VCu5Zn4 (P4/mmm) was studied in r²SCAN, where its computed band-gap energy equals 0.00 eV.
Ba<sub>2</sub>Ag<sub>7</sub>In (P-4m2) was studied in r²SCAN, where its number of 5p electrons per indium atom in filled states equals 2.6 and its occupied In 5p band centre relative to E<sub>F</sub> equals -2.24 eV.
Within r²SCAN, Ti<sub>2</sub>(PO<sub>4</sub>)<sub>3</sub> (R-3c) is found to have a logarithmic derivative of the magnetic moment with respect to volume of 0.27 and an incompressibility K of 81.6 GPa.
Within r²SCAN, Rb4CdV5O15Cl (P4) is found to have a CBM effective mass of 16.00 m_e.
LuHCl<sub>2</sub> (P6<sub>3</sub>/mmc) was studied in r2SCAN+rVV10 shifted to the HSE06 gap, where its long-wavelength index of refraction equals 1.98, its high-frequency dielectric constant equals 3.92, its real part of the complex refractive index at 589 nm equals 2.02, its optical birefringence (λ → ∞) equals 0.099, its refractive-index anisotropy at 589 nm equals 0.111 and its V-number equals 36.
Within r2SCAN + spin-orbit coupling, LaClF<sub>2</sub> (Cmcm) is found to have a SOC-corrected r2SCAN band gap of 4.98 eV.
Within r²SCAN, Hf2IrAl3 (P63/mmc) (remark: metallic, and in good metals electrons carry most of the heat) is found to have a Pugh's ratio B/G of 1.56, a longitudinal acoustic velocity of 5.35 km s⁻¹, a S-wave velocity V<sub>S</sub> of 3.15 km s⁻¹, an average speed of sound of 3.49 km s⁻¹, a Θ<sub>D</sub> of 407 K and a κ<sub>ph</sub>,min of 1.0 W/(m·K).
YAu<sub>6</sub>Sn (C2/m) was studied in r²SCAN, where its V<sub>zz</sub>(Y) equals -4.37 ×10²¹ V/m², its η of the EFG at Y equals 0.42, its V<sub>zz</sub>(Sn) equals -5.82 ×10²¹ V/m² and its η of the EFG at Sn equals 0.97.